S2TeZn3 in P6_3mc, no. 186 was studied in r2SCAN meta-GGA, where its a-axis lattice constant equals 3.984 angstrom and its c lattice constant equals 19.57 angstrom.
Within r2SCAN+rVV10, W substituting for Ta (site 2 of 2) in Ta3Mo8 in C2/m (1 in 9) (remark: doubtful: it includes the strain energy of another functional's geometry) is found to have a substitution energy E_sub of 0.4 eV.